{"formula": "HfO2(-111) (monoclinic, hydroxylated, 2.3 terminal OH + 2.3 bridging OH + 2.3 H2O per nm²)", "case": "surface O atom (bonded to H and Hf, and to Zn of the adsorbate; level with the adsorbate-free surface's top heavy atom) beside the adsorbed product of the step O-H* + ZnEt2 → O-ZnEt* + C2H6, at a coverage of 0.76/nm²", "xc": "PBEsol ΔSCF on r2SCAN+rVV10 geometries", "remark": "its lab check passed, but had no case like this; the product may have lower forms", "O 1s binding energy (referenced to the vacuum level of the adsorbate-free surface, calibrated to one measured line) [eV]": 536.03, "XPS chemical shift of O 1s from the substrate component [eV]": 1.15}
{"formula": "TMS-functionalized α-cristobalite SiO2(101) with 2.4 O-TMS and 2.4 OH per nm²", "case": "O atom (in Cl2OS; bonded to S, and to Si of the surface) of reacted SOCl2 (turned into CH3Cl2OS (with CH3 from the slab, on Si)), at a coverage of 0.61/nm²", "xc": "HSE06 ΔSCF on r2SCAN+rVV10 geometries", "remark": "its lab check passed, but had no case like this; one of several forms of this termination; other products may be lower", "O 1s binding energy (referenced to the vacuum level of the adsorbate-free surface, calibrated to one measured line) [eV]": 536.54, "XPS chemical shift of O 1s from the substrate component [eV]": -0.69}
{"formula": "hydroxyl-covered wurtzite-type ZnO(0001) bearing 5.6 bridge-bonded OH groups per square nanometer", "case": "surface O atom (bonded to H and Zn; accepting an H bond from O; 0.2 Å above the adsorbate-free surface's top heavy atom) beside the adsorbed product of the step O-H* + SnBr4 → O-SnBr3* + HBr, at a coverage of 0.92/nm²", "xc": "PBEsol ΔSCF on r2SCAN+rVV10 geometries", "remark": "its lab check passed, but had no case like this; the slab has an unscreened polarization field; the slab's own field lowers the top's lines by roughly 0.2 eV against the substrate's; the product may have lower forms", "O 1s binding energy (referenced to the vacuum level of the adsorbate-free surface, calibrated to one measured line) [eV]": 534.37, "XPS chemical shift of O 1s from the substrate component [eV]": 0.84}
{"formula": "pristine (-111) facet of m-ZrO2", "case": "surface O atom (bonded to 3 Zr, and to Hf of the adsorbate; 0.5 Å below the adsorbate-free surface's top heavy atom) beside the adsorbed product of the step Hf(NMe2)3* → Hf(NMe2)2* + NMe2* (earlier: Hf(NMe2)4 dissociates at its bond to NMe2), at a coverage of 0.75/nm²", "xc": "r2SCAN ΔSCF on r2SCAN+rVV10 geometries", "remark": "its lab check passed, but had no case like this; the product may have lower forms", "O 1s binding energy (referenced to the vacuum level of the adsorbate-free surface, calibrated to one measured line) [eV]": 536.00, "XPS chemical shift of O 1s from the substrate component [eV]": 0.85, "initial-state O 1s chemical shift referenced to the substrate signal [eV]": 0.79, "final-state (screening) contribution to the O 1s binding energy shift from the substrate line [eV]": 0.06}